compound	space group	system	functional	remark	result	measured
Sr2Ag (101) surface	I4/mcm, #140	7.9 Å film	r²SCAN	-	WF 2.54 eV	-
Ru3Ir	P-6m2, #187	-	PET-OMat-S (machine-learned potential)	-	cell volume per atom 13.9 Å³/atom	-
MgRu4FeGa2	P4/mmm	neutral Mg-on-Ga antisite (8-fold site), 32-atom cell, from the pure elements	SevenNet-l3i5 (machine-learned potential)	not the ground state	formation energy E_f 1.22 eV	-
ScSCl	Pmmn, #59	2D form, 1 layer	HSE06+D3	-	theoretical electronic band gap 3.23 eV	-
CaNi2Cu4 (101) surface	I4/mmm, #139	3.8 Å film	GGA-PBEsol	-	WF 4.85 eV	-
UAu2Al2	Cmme	(110) surface, 8.5 Å film	GGA-PBEsol	not the ground state	WF 4.15 eV	-
Y2Pt3CuGe4	P-4m2, #115	neutral Y-site vacancy (VY), 30-atom cell	HSE	-	DOS within ~0.4 eV of EF 0.365 states/eV per atom	-
SrCa2Au	P4mm	(110) surface, 10.6 Å film	r²SCAN	-	surface formation energy 0.52 J/m^2	-
iron(II) niobate (FeNb2O6)	C2/m, #12	(001) surface, 11.9 Å film	HSE	-	average nearest-neighbour interatomic distance 1.849 Å; film thickness measured between the outermost atomic centers 11.81 Å; smallest interatomic separation 1.765 Å	-
TiRh2Sn	Immm, #71	-	GGA-PBEsol	-	DOS within ~0.4 eV of EF 0.606 states/eV per atom; Voigt–Reuss–Hill shear modulus 78.88 GPa; polycrystalline Young's modulus (Hill) 209.9 GPa; Poisson's ratio νH in the Hill approximation 0.331; isotropic aggregate VP 5.550 km s⁻¹; transverse wave speed cT in a polycrystalline solid 2.790 km s⁻¹	-
scheelite-type yttrium orthovanadate	I41/a, #88	Au-on-vanadium substitution (Au_V), 1 in 4	r2SCAN+rVV10	-	theoretical widest DOS gap near the Fermi level EF 0.914 eV; theoretical E_LUMO − E_HOMO 0.269 eV	undoped YVO4 (I41/amd): band gap 3.8 eV
CuAl4	I4/mmm, #139	Ge-on-Al substitution (GeAl) (next to 8 Al and 4 Cu), 12.5% Ge	r2SCAN+D3(BJ)	-	DOS within ~0.4 eV of EF 0.326 states/eV per atom	-